Calculated properties

PBEsol ΔSCF on r2SCAN+rVV10 geometries gives a surface Zr atom (bonded to 6 O and H; 1.8 Å below the adsorbate-free surface's top heavy atom) beside intact adsorbed SiH2(NHtBu)2 on hydroxylated monoclinic ZrO2(-111), with 4.5 bridging OH per nm² (coverage 0.75 per nm²) (remark: its lab check passed, but had no case like this; a bond of the surface opens; less sure for a transition metal in a compound) a Zr 3d5/2 BE shift from the substrate signal of 0.04 eV.